Calculated properties

ordered InSe0.5S0.5 (P-6m2)
functional: HSE06@PBE
calculated E_g: 1.12 eV

MgCu2SiTe4 (I-4)
functional: PBEsol
atomic volume: 27.3 Å^3/atom

MnPtCo2Ni4 (Pmm2)
functional: PBEsol
density: 11.18 g cm⁻³
mean nearest-neighbor separation: 2.478 Å
cell length a: 3.530 Å
lattice parameter b: 3.549 Å
length of lattice vector c: 7.145 Å
average Pt-site bond length (12 nearest neighbors): 2.535 Å

ZnSnBr6, sheet, on the lattice of ZnGeBr6
functional: PBE
conduction band minimum below the vacuum level: 5.07 eV

Sr2AlNbO6 (P4/mmm)
functional: PBEsol
density: 5.434 g cm⁻³
mean nearest-neighbor separation: 2.078 Å
cell length a: 3.921 Å
length of lattice vector c: 7.775 Å
average Nb-site bond length (6 nearest neighbors): 1.957 Å

bcc Fe (Im-3m)
functional: PBE
DOS within ~0.2 eV of E_F: 1.002 states/eV per atom
average v_F: 3.750 10⁵ m/s
spin polarisation in the vicinity of the Fermi level: 29.79 %
maximum site-projected spin moment: 2.311 μ_B
lab value: ordered moment 2.175 μB (α, for Fe, 300 K, spin moment)

ScGa2AlO6 (P4/mmm), at 9 GPa
functional: PBEsol
calculated E_g: 0.00 eV

RbK5Br6 (C2/m)
functional: PBEsol
atomic volume: 35.8 Å^3/atom